Simulation summary

| Formula | Symmetry | Theory | V/N [Å³ per atom] |
|---|---|---|---|
| Y2CoIn8 | P4/mmm | r²SCAN | 22.9 |